Simulation summary

## rhombohedral BaSrRhGe [R3m], (112̄0) surface, 8.6 Å film
HSE06 results
work function: 2.70 eV

## Hf₂Ta₃, (001) thin film, about 9 Å thick ({433} on the underlying cubic axes), with Zr for the outermost Hf
HSE06 results
work function: 3.26 eV

## Hf2Pd3In [P-3m1], (10-10) surface, 12.0 Å film
BEEF-vdW results
work function: 4.35 eV

## hexagonal La₆In₂Sb [P6̄2m], (101̄0) surface, 7.5 Å film
LDA results
work function: 3.27 eV